[PBE0] CsBa2PI2 (P-6m2, no. 187): theoretical smallest direct gap = 2.716 eV
[PET-OMAD-S (machine-learned potential)] Ba2InBi (Amm2), +2.4% shear strain between [100] and [001]: energy relative to the unstrained cell = 0.515 meV/atom, shear stress = 0.172 GPa
[LDA] potassium bifluoride (I4/mcm, no. 140), uniaxial strain ∥ [100]: -0.75%: theoretical band gap = 7.2 eV
[PBEsol] Mn3Sn (P63/mmc, no. 194), biaxial ε∥ = -1%, (0001) plane (remark: doubtful): density of states within about 0.2 eV of the Fermi level = 0.953 states/eV per atom, spin polarisation near the Fermi level = 22.42 %
[PBE] rutile tin dioxide, biaxial ε∥ = -1%, (001) plane: strain normal to the (001) plane = 0.708 %
[SevenNet-0 (machine-learned potential)] ScGaTa2O8 (Imm2): lowest optical phonon at the zone centre (negative if imaginary) = 92.90 cm⁻¹
[PET-MAD-S 1.6 (machine-learned potential)] Ti4Co7Ge6 (Im-3m, no. 229), uniaxial [111] strain of +2%, laterally clamped: energy relative to the unstrained cell = 4.875 meV/atom, uniaxial stress, positive in tension = 5.899 GPa
[HSE06@PBE] HfZrBr8 (P2): theoretical band gap = 4.2 eV